Simulation summary

1. inward transport of atomic chlorine at the silicon-terminated (112) facet of MoSi$_{2}$ in its tetragonal form, 1.2 Cl atoms/nm², from its most stable site up to 2.15 Å deep to that 2.15 to 4.3 Å deep: r2SCAN+rVV10 on rescaled rev-vdW-DF2 geometries (remark: not checked against measurements; a host atom moved far off its site; metastable, as a structure with a displaced host atom lies over 1 eV lower; the saddle leads to a state with a displaced host atom; not the effective barrier, as the route passes a lower minimum that would trap the atom) E$_{TS}$ − E$_{IS}$ without zero-point energy 1.25 eV
2. inward diffusion of boron at the Si-terminated (021) surface of C49 TiSi$_{2}$, axes a < c < b, 1.2 B atoms/nm², from its most stable site up to 2.37 Å deep to that 2.37 to 4.73 Å deep: rev-vdW-DF2 (remark: not checked against measurements; the real surface would probably be partly covered by its own adatoms; metastable, as a structure with a displaced host atom lies lower; the saddle leads to a state with a displaced host atom; not the effective barrier, as the route passes a lower minimum that would trap the atom) E$_{TS}$ − E$_{IS}$ without zero-point energy 1.08 eV